{"formula": "C10H12BrNO3", "sg": "P21", "xc": "r2SCAN+rVV10", "field gradient Vzz (N) [×10²¹ V/m²]": -8.45, "field gradient's asymmetry (N)": 0.10, "quadrupole coupling size (N) [MHz]": 4.18, "highest NQR line (N) [MHz]": 3.24, "field gradient Vzz (Br) [×10²¹ V/m²]": 73.5, "field gradient's asymmetry (Br)": 0.11}
{"formula": "ZrTiNi2", "sg": "R-3m", "xc": "DFT-r2SCAN", "field gradient Vzz (Zr) [×10²¹ V/m²]": -9.51, "field gradient's asymmetry (Zr)": 0.00, "quadrupole coupling size (Zr) [MHz]": 40.5, "highest NQR line (Zr) [MHz]": 12.1, "field gradient Vzz (Ti) [×10²¹ V/m²]": 7.85, "field gradient's asymmetry (Ti)": 0.00}
{"formula": "MgSc3Zn4", "sg": "#139", "xc": "DFT-r2SCAN", "field gradient Vzz (Mg) [×10²¹ V/m²]": 0.23, "field gradient's asymmetry (Mg)": 0.00, "quadrupole coupling size (Mg) [MHz]": 1.12, "highest NQR line (Mg) [MHz]": 0.336, "field gradient Vzz (Zn) [×10²¹ V/m²]": 1.61, "field gradient's asymmetry (Zn)": 0.23}
{"formula": "Lu2O2Se (lutetium oxyselenide)", "sg": "#194", "xc": "DFT-r2SCAN", "field gradient Vzz (Lu) [×10²¹ V/m²]": -0.24, "field gradient's asymmetry (Lu)": 0.00, "quadrupole coupling size (Lu) [MHz]": 20.3, "highest NQR line (Lu) [MHz]": 4.35, "field gradient Vzz (O) [×10²¹ V/m²]": -1.92, "field gradient's asymmetry (O)": 0.00}
{"formula": "Cu3OF5", "sg": "P-1", "xc": "DFT-r2SCAN", "field gradient Vzz (O) [×10²¹ V/m²]": -16.4, "field gradient's asymmetry (O)": 0.26, "quadrupole coupling size (O) [MHz]": 10.2, "highest NQR line (O) [MHz]": 3.01}
{"formula": "OZr6", "sg": "#62", "xc": "DFT-r2SCAN", "field gradient Vzz (O) [×10²¹ V/m²]": 0.28, "field gradient's asymmetry (O)": 0.00, "quadrupole coupling size (O) [MHz]": 0.173, "highest NQR line (O) [MHz]": 0.052}
{"formula": "AlIO6Sr", "sg": "#163", "xc": "DFT-r2SCAN", "field gradient Vzz (Sr) [×10²¹ V/m²]": -6.32, "field gradient's asymmetry (Sr)": 0.00, "quadrupole coupling size (Sr) [MHz]": 46.6, "highest NQR line (Sr) [MHz]": 7.77, "field gradient Vzz (Al) [×10²¹ V/m²]": 0.45, "field gradient's asymmetry (Al)": 0.00}
{"formula": "C2RuSc2", "sg": "#127", "xc": "DFT-r2SCAN", "field gradient Vzz (Sc) [×10²¹ V/m²]": -1.40, "field gradient's asymmetry (Sc)": 0.26, "quadrupole coupling size (Sc) [MHz]": 7.45, "highest NQR line (Sc) [MHz]": 1.59, "field gradient Vzz (C) [×10²¹ V/m²]": -1.57, "field gradient's asymmetry (C)": 0.81}
{"formula": "Zr2Ni3", "sg": "Fdd2", "xc": "DFT-r2SCAN", "field gradient Vzz (Zr) [×10²¹ V/m²]": -3.27, "field gradient's asymmetry (Zr)": 0.72, "quadrupole coupling size (Zr) [MHz]": 13.9, "highest NQR line (Zr) [MHz]": 3.86}
{"formula": "Gd2FeSbO7", "sg": "Imma", "xc": "r2SCAN+U", "field gradient Vzz (Fe) [×10²¹ V/m²]": -5.76, "field gradient's asymmetry (Fe)": 0.81, "field gradient Vzz (Sb) [×10²¹ V/m²]": 13.0, "field gradient's asymmetry (Sb)": 0.34, "quadrupole coupling size (Sb) [MHz]": 170, "highest NQR line (Sb) [MHz]": 50.0}
{"formula": "CsNa2O4V", "sg": "#121", "xc": "DFT-r2SCAN", "field gradient Vzz (Cs) [×10²¹ V/m²]": -2.96, "field gradient's asymmetry (Cs)": 0.00, "quadrupole coupling size (Cs) [MHz]": 0.245, "highest NQR line (Cs) [MHz]": 0.053, "field gradient Vzz (Na) [×10²¹ V/m²]": 1.60, "field gradient's asymmetry (Na)": 0.00}
{"formula": "Ac2S4Sr", "sg": "#122", "xc": "r2SCAN+rVV10", "field gradient Vzz (S) [×10²¹ V/m²]": -1.62, "field gradient's asymmetry (S)": 0.74, "quadrupole coupling size (S) [MHz]": 2.71, "highest NQR line (S) [MHz]": 1.48}
{"formula": "Bi2PdRhSr", "sg": "#11", "xc": "r2SCAN+rVV10", "field gradient Vzz (Sr) [×10²¹ V/m²]": 1.82, "field gradient's asymmetry (Sr)": 0.86, "quadrupole coupling size (Sr) [MHz]": 13.4, "highest NQR line (Sr) [MHz]": 2.10, "field gradient Vzz (Rh) [×10²¹ V/m²]": 1.27, "field gradient's asymmetry (Rh)": 0.37}
{"formula": "Sc2BiSb", "sg": "P63/mmc", "xc": "r2SCAN+rVV10", "field gradient Vzz (Sc) [×10²¹ V/m²]": -1.07, "field gradient's asymmetry (Sc)": 0.00, "quadrupole coupling size (Sc) [MHz]": 5.67, "highest NQR line (Sc) [MHz]": 1.21, "field gradient Vzz (Bi) [×10²¹ V/m²]": -4.72, "field gradient's asymmetry (Bi)": 0.00}
{"formula": "Cr2TiV2", "sg": "#63", "xc": "DFT-r2SCAN", "field gradient Vzz (Ti) [×10²¹ V/m²]": -1.04, "field gradient's asymmetry (Ti)": 0.97, "quadrupole coupling size (Ti) [MHz]": 6.22, "highest NQR line (Ti) [MHz]": 1.20}
{"formula": "Mo2O11V2", "sg": "#166", "xc": "r2SCAN+rVV10", "field gradient Vzz (V) [×10²¹ V/m²]": 1.27, "field gradient's asymmetry (V)": 0.00, "quadrupole coupling size (V) [MHz]": 1.60, "highest NQR line (V) [MHz]": 0.343, "field gradient Vzz (Mo) [×10²¹ V/m²]": -3.93, "field gradient's asymmetry (Mo)": 0.00}
{"formula": "AlMnRuV", "sg": "#99", "xc": "DFT-r2SCAN", "field gradient Vzz (V) [×10²¹ V/m²]": 0.35, "field gradient's asymmetry (V)": 0.00, "quadrupole coupling size (V) [MHz]": 0.435, "highest NQR line (V) [MHz]": 0.093, "field gradient Vzz (Mn) [×10²¹ V/m²]": -0.53, "field gradient's asymmetry (Mn)": 0.00}
{"formula": "GaPt2Sc3", "sg": "#123", "xc": "DFT-r2SCAN", "field gradient Vzz (Ga) [×10²¹ V/m²]": 1.95, "field gradient's asymmetry (Ga)": 0.00, "quadrupole coupling size (Ga) [MHz]": 8.07, "highest NQR line (Ga) [MHz]": 4.04}
{"formula": "AgCu5S4", "sg": "#59", "xc": "DFT-r2SCAN", "field gradient Vzz (Ag) [×10²¹ V/m²]": 1.52, "field gradient's asymmetry (Ag)": 0.47}
{"formula": "BaV3O8", "sg": "P21/m", "xc": "r2SCAN+U", "field gradient Vzz (Ba) [×10²¹ V/m²]": -5.19, "field gradient's asymmetry (Ba)": 0.17, "quadrupole coupling size (Ba) [MHz]": 29.6, "highest NQR line (Ba) [MHz]": 14.9}
{"formula": "AlTi3W", "sg": "#12", "xc": "DFT-r2SCAN", "field gradient Vzz (W) [×10²¹ V/m²]": 9.21, "field gradient's asymmetry (W)": 0.92, "field gradient Vzz (Al) [×10²¹ V/m²]": 1.41, "field gradient's asymmetry (Al)": 0.00, "quadrupole coupling size (Al) [MHz]": 4.99, "highest NQR line (Al) [MHz]": 1.50}
{"formula": "CrIn5Sr", "sg": "#123", "xc": "DFT-r2SCAN", "field gradient Vzz (Sr) [×10²¹ V/m²]": -1.40, "field gradient's asymmetry (Sr)": 0.00, "quadrupole coupling size (Sr) [MHz]": 10.3, "highest NQR line (Sr) [MHz]": 1.72, "field gradient Vzz (Cr) [×10²¹ V/m²]": -0.77, "field gradient's asymmetry (Cr)": 0.00}
{"formula": "As4Ni2Pd2Ti2Zr", "sg": "#6", "xc": "DFT-r2SCAN", "field gradient Vzz (Zr) [×10²¹ V/m²]": -4.48, "field gradient's asymmetry (Zr)": 0.12, "quadrupole coupling size (Zr) [MHz]": 19.0, "highest NQR line (Zr) [MHz]": 5.70}
{"formula": "Na4P2S6 (sodium hexathiohypodiphosphate)", "sg": "#12", "xc": "DFT-r2SCAN", "field gradient Vzz (P) [×10²¹ V/m²]": 0.49, "field gradient's asymmetry (P)": 0.90}